lutetium palladium platinum phosphide Lu4Pd3PtP4 [Fmm2, no. 42] | r2SCAN | mean interatomic distance between palladium and its 3 nearest neighbouring atoms 2.353 Å